Calculated properties

Formula, System, Functional, Remark, Result
the Σ3 (77-5)/(-1 -1 11)[1-10] asymmetric tilt grain boundary in diamond-cubic Si, -, HSE06, not checked against measurements; a lower structure may exist; may not be converged; may depend on the cell's size, work of separation 2.46 J m⁻²
the CsCl-type RuAl(110) / 3.2 Cl atoms per nm² / CsCl-type RuAl(110) junction, "listed from the bottom up, close-packed rows parallel", PBEsol, the same calculation in r2SCAN missed its lab check; an idealized interface, "interface-stack work of separation, weakest plane 3.26 J m⁻²"
Σ51(117)[1-10] symmetric tilt GB in fcc Rh, -, r2SCAN, not checked against measurements, work of separation 4.00 J m⁻²
Σ3 (22-1)/(001)[1-10] asymmetric tilt grain boundary in fluorite CoSi2, -, RPBE, not checked against measurements; may include another fault beside the boundary; a lower structure may exist; may not be converged, work of separation 2.74 J m⁻²
fcc Au Σ17 [1-10](334) symmetric tilt GB, -, r2SCAN, not checked against measurements; a lower structure may exist; the work of separation may be too high; may depend on the cell's size, work of separation 1.59 J m⁻²
Σ33 [11-2](714) symmetrical tilt grain boundary in body-centered cubic molybdenum, -, PBEsol, not checked against measurements, work of separation 4.71 J m⁻²
the Σ7 (111) twist grain boundary in fcc Al, -, r2SCAN, not checked against measurements, work of separation 1.53 J m⁻²
(11-20) twin boundary in WC-type MoP, -, RPBE, not checked against measurements, work of separation 3.61 J m⁻²
Σ9 (552)/(-1-12)[1-10] asymmetric tilt grain boundary in bcc Fe, -, PBEsol, not checked against measurements; the boundary has opposed moments; the cleaved cell has opposed moments, work of separation 4.44 J m⁻²
(31-43) twin boundary in hcp Zr, -, RPBE, not checked against measurements; the work of separation may be too high; may not be converged; may depend on the cell's size; the boundary is a wide layer, work of separation 2.58 J m⁻²
Σ29 (423)[11-2] symmetric tilt grain boundary in rock-salt MgO, -, HSE06, not checked against measurements, work of separation 2.53 J m⁻²
Σ5 (201) twin boundary in B20 CoSi, -, RPBE, not checked against measurements, work of separation 2.86 J m⁻²